DFT results

* a-SiO2 with OH coverage of 4.1 nm⁻², surface O atom (bonded to Si, and to Si of the adsorbate; 0.3 Å below the adsorbate-free surface's top heavy atom; one of 2 alike) beside the adsorbed product of the step O-H* + O-SiH(NMe2)2* → (O)2SiH(NMe2)* + HNMe2 (earlier: SiH(NMe2)3 binds at O-H and loses NMe2 as HNMe2), coverage 0.69 per nm²: HSE06 ΔSCF on r2SCAN+rVV10 geometries (remark: its lab check passed, but had no case like this; one small patch, and a learned potential made the glass; the surface is metastable, as it has a lower form; the product may have lower forms) O 1s core ionization energy (relative to the vacuum level of the surface with no adsorbate, calibrated using one experimental peak) 538.10 eV, binding energy offset of the oxygen 1s photoemission peak from the substrate's own peak -0.07 eV